Calculations on SrCr₃Ti₄O₁₂ (space group Im3̄, #204) with r²SCAN+U yield a volume of 11 Å³/atom. With r²SCAN, we obtain for CaZn₇Al₅ (space group Imm2, #44) a width of hyperbolic range of 0.00 eV and a mean interband ε2 from 800 to 2500 nm of 79. With HSE, we obtain for Li₄PtSiO₆ (space group C2, #5) a calculated band gap of 4.3 eV. Calculations on Na3Rh3GeO8 (space group R-3m) with HSE yield a calculated least direct gap of 3.18 eV and a calculated band gap with spin-orbit coupling of 3.18 eV. With r²SCAN+rVV10, we obtain for Rb2BaUTe4 (space group P2/m) an energy above hull of 15 meV/atom, a cohesive energy of 3.91 eV/atom and a density of 5.28 g/cm³. Calculations on K₂BeTe₂ (space group Ibam, #72) with r²SCAN+rVV10 yield a mean Bader charge (K) of 0.79 e, a mean Bader charge (Be) of 1.53 e and a mean Bader charge (Te) of -1.55 e. With r²SCAN, we obtain for MgSi (space group Cmcm, #63) a mean interband ε2 from 800 to 2500 nm of 8.2. Calculations on LiP₇ (space group I4₁/acd, #142) with HSE yield a calculated band gap of 2.4 eV. Calculations on HfZr₂C₂ (space group C2/c, #15) with r²SCAN yield a field gradient Vzz (Hf) of -18.3 ×10²¹ V/m², a field gradient's asymmetry (Hf) of 0.34, a quadrupole coupling size (Hf) of 1489 MHz, a highest NQR line (Hf) of 315 MHz, a field gradient Vzz (C) of -0.43 ×10²¹ V/m² and a field gradient's asymmetry (C) of 0.22. With r²SCAN, we obtain for Mg₈Ag₂In (space group Imm2, #44) an interband ε2 (0.5 eV) of 128, an interband ε2 (0.75 eV) of 55, an interband ε2 (1 eV) of 44, an interband ε2 (1.25 eV) of 55, an interband ε2 (1.5 eV) of 45 and an interband ε2 (2 eV) of 19. Calculations on C14H17N3O5 (space group P-1) with r²SCAN+rVV10 yield an electron density of states mass of 11 m_e, an effective density of conduction states at 300 K of 8.9e+20 per cm³, a distance to the next conduction band of 0.01 eV, a hole mass of 29 m_e, a hole density of states mass of 14 m_e and an effective density of valence states at 300 K of 1.4e+21 per cm³. Calculations on LaMgPd₄Sb₂ (space group R3̄m, #166) with r²SCAN yield a permittivity at 633 nm (ε1) of -3.0 and a permittivity at 633 nm (ε2) of 12. Calculations on V₂O₂(AsO₄) (space group P2₁2₁2₁, #19) with r²SCAN+U yield a field gradient Vzz (As) of -4.44 ×10²¹ V/m², a field gradient's asymmetry (As) of 0.41, a quadrupole coupling size (As) of 33.4 MHz and a highest NQR line (As) of 17.1 MHz. Calculations on CaYAuSe3 (space group Pnma) with r²SCAN yield a mean Bader charge (Ca) of 1.53 e, a mean Bader charge (Y) of 1.95 e, a mean Bader charge (Au) of -0.21 e and a mean Bader charge (Se) of -1.09 e. Calculations on NaMnInF₆ (space group P4₂nm, #102) with r²SCAN+U yield a mean spins with what they induce (Mn) of 5 μB. With r²SCAN, we obtain for La₂Zn (space group P4/mmm, #123) a plasma frequency of 3.21 eV, a rms Fermi velocity of 3.70 ×10⁵ m/s, a resistivity times mean free path of 19.6 ×10⁻¹⁶ Ω m², a lowest plasma frequency of 1.19 eV, a highest plasma frequency of 3.84 eV and a resistivity times mean free path along best axis of 14.0 ×10⁻¹⁶ Ω m². Calculations on Mg5Au3 (space group P63/mcm) with r²SCAN yield a states at the Fermi level per eV per atom of its element (Au 5d) of 0.036. Calculations on BaSeO₄ (space group I4₁/a, #88) with r²SCAN yield an elastic constant (C16) of -16.7 GPa. Calculations on Ba₂PrInSe₅ (space group Cmc2₁, #36) with r²SCAN+rVV10 yield a mean Bader basin volume (Ba) of 27.2 Å³, a mean Bader basin volume (Pr) of 20.8 Å³, a mean Bader basin volume (In) of 20.2 Å³ and a mean Bader basin volume (Se) of 36.0 Å³. With HSE, we obtain for C9H9Br3N2O3 (space group P-1) a calculated band gap of 4.3 eV. Calculations on ScMgCu₂Ga₂ (space group P3̄m1, #164) with r²SCAN yield a states at the Fermi level per eV per atom of its element (Sc 3d) of 0.88, a states at the Fermi level per eV per atom of its element (Cu 3d) of 0.13, a states at the Fermi level per eV per atom of its element (Ga 4s) of 0.022 and a states at the Fermi level per eV per atom of its element (Ga 4p) of 0.50. With r²SCAN+rVV10, we obtain for BaAl3Br12 (space group R3c) a field gradient Vzz (Ba) of -0.59 ×10²¹ V/m², a field gradient's asymmetry (Ba) of 0.00, a quadrupole coupling size (Ba) of 3.39 MHz, a highest NQR line (Ba) of 1.69 MHz, a field gradient Vzz (Al) of -1.02 ×10²¹ V/m² and a field gradient's asymmetry (Al) of 0.28. With r²SCAN, we obtain for CaLa4Mg2 (space group R-3m) a mean Bader basin volume (Ca) of 19.0 Å³, a mean Bader basin volume (La) of 36.4 Å³ and a mean Bader basin volume (Mg) of 39.3 Å³. Calculations on ZrInAl (space group I41/amd) with r²SCAN yield a quadrupole coupling size (In) of 202 MHz, a highest NQR line (In) of 31.7 MHz, a field gradient Vzz (Al) of 3.39 ×10²¹ V/m², a field gradient's asymmetry (Al) of 0.39, a quadrupole coupling size (Al) of 12.0 MHz and a highest NQR line (Al) of 3.50 MHz. With r²SCAN, we obtain for Hf₆ZnGa₂ (space group P6̄2m, #189) an interband ε2 (3 eV) of 11 and an interband ε2 (5 eV) of 9.7. Calculations on ZrPd₂Pt₅ (space group I4/mmm, #139) with r²SCAN yield an interband ε2 (3 eV) of 16 and an interband ε2 (5 eV) of 7.7. With r²SCAN, we obtain for SrLa₂Si₂ (space group P4/mbm, #127) (remark: metallic, and in good metals electrons carry most of the heat) a bulk over shear modulus of 1.54, a longitudinal sound speed of 4.55 km/s, a transverse sound speed of 2.69 km/s, a mean sound speed of 2.98 km/s, a Debye temperature of 288 K and a minimum lattice thermal conductivity of 0.58 W/(m K). With r²SCAN+rVV10, we obtain for Ba₅Ag₂N₂ (space group C2/m, #12) a states at the Fermi level of 0.24 per eV per atom. With r²SCAN, we obtain for Ni₂Bi₃ (space group R3̄c, #167) a states at the Fermi level of 0.55 per eV per atom. With r²SCAN, we obtain for CaPdZn₂ (space group Cmcm, #63) a plasma frequency of 5.09 eV, a rms Fermi velocity of 6.26 ×10⁵ m/s, a resistivity times mean free path of 13.2 ×10⁻¹⁶ Ω m², a lowest plasma frequency of 3.84 eV, a highest plasma frequency of 6.07 eV and a resistivity times mean free path along best axis of 10.1 ×10⁻¹⁶ Ω m². With r²SCAN+rVV10 shifted to the HSE06 gap, we obtain for C9H7NO4 (space group P21) a refractive index at 589 nm (at 19° from a) of 1.65, a refractive index at 589 nm (along b) of 2.01 and a refractive index at 589 nm (at 11° from c) of 2.27. Calculations on La₃In₃Al₂ (space group Cmcm, #63) with r²SCAN yield a volume of 28 Å³/atom.